Calculated properties

## tetragonal AgPdAuF$_{6}$ (space group P4$_{2}$nm, #102), (101) slab, top layer AgF, then F, from the bulk band edges
hybrid DFT (HSE06) results
IP: 8.2 eV